crystal	space group	method	density [g/cm³]	cohesive energy [eV/atom]
HfSi2N4	R-3m	r²SCAN+rVV10	6.32	6.40